With PET-OMat-S (machine-learned potential), we obtain for a neutral vacant Zn site (VZn) (next to 2 Co) in orthorhombic Zn4CoZr (space group Pmma) (24-atom simulation cell, with respect to the elemental phases) a defect formation energy of 1.00 eV.

Calculations on Pb at the Si position (PbSi) (site 3 of 3) in orthorhombic GaIr3Y2Si4 (space group C222) (sublattice concentration 1/12) with PBEsol yield a density of states N(E) averaged over approximately E_F ± 0.4 eV of 0.460 states/eV per atom.

Calculations on a two-dimensional crystal of ordered InSe0.75S0.25 with HSE06 (remark: doubtful) yield a valence band maximum below the vacuum level of 6.56 eV.

With PBEsol, we obtain for the (100) surface of CaCo2P2 (space group P4/nmm) (3.8 Å film) an average nearest-neighbour interatomic distance of 2.321 Å, a z_max − z_min of the slab's atomic positions of 2.777 Å and a min. internuclear distance of 2.160 Å.

Calculations on a (100)-oriented tetragonal ordered Sr0.8Ca0.2S surface (space group I4/mmm) (thickness t = 4.2 Å) with HSE06 yield a valence band maximum below the vacuum level of 5.30 eV.

Calculations on orthorhombic SnRu5Sc6 (space group Immm) with r2SCAN+D3(BJ) yield a volume of 16.9 Å³ per atom.

With PBEsol, we obtain for a neutral Pt antisite on the Sc site (PtSc) in orthorhombic ZnPtSc (space group Cmcm) (36-atom simulation cell, with respect to the elemental phases) a defect formation energy of 1.99 eV.

With PBEsol, we obtain for the (010) surface of NiCuAl (space group Cmcm) (11.7 Å film) (remark: doubtful) a density of states N(E) averaged over approximately E_F ± 0.2 eV of 0.485 states/eV per atom.

With r2SCAN, we obtain for the (001) surface of HfAg (space group P4/nmm) (13.1 Å film) a surface energy of 2.89 J m⁻².

With optB88-vdW, we obtain for Nb at the Sc position (NbSc) in tetragonal Al8CoSc2 (space group P4/mmm) (sublattice concentration 1/8) a density of states N(E) averaged over approximately E_F ± 0.4 eV of 0.336 states/eV per atom.

Calculations on monoclinic AgY5S4 (space group C2/m) with PET-MAD-S 1.6 (machine-learned potential) yield a formation enthalpy of -1.86 eV atom⁻¹.

With BEEF-vdW, we obtain for a (110)-oriented tetragonal GaNbHf2 surface (space group P4/mmm) (thickness t = 12.1 Å) a work function φ of 4.50 eV.

With PBEsol, we obtain for a (110)-oriented tetragonal Rh8Ti surface (space group I4/mmm) (thickness t = 17.1 Å) a work function φ of 4.98 eV.

With MACE-MPA-0+D3(BJ) (machine-learned potential), we obtain for tetragonal BeLiNaGeSe4 (space group I-4) an elastic modulus C44 of 24.81 GPa, a highest zone-center phonon frequency of the computed cell of 497.3 1/cm, a Poisson's ratio (Voigt–Reuss–Hill average) of 0.333, a polycrystalline P-wave velocity of 3.807 km/s, a polycrystalline transverse sound velocity of 1.905 km/s and a Debye temperature Θ_D from the average sound velocity of 226.8 K.

With r2SCAN, we obtain for monoclinic Ni3Fe2Mn (space group C2/m) a volume of 11.7 Å³ per atom.

With PBEsol, we obtain for a (010)-oriented slab of Hf4O (about 14 Å thick, with zirconium in place of the outermost hafnium) a work function φ of 3.34 eV.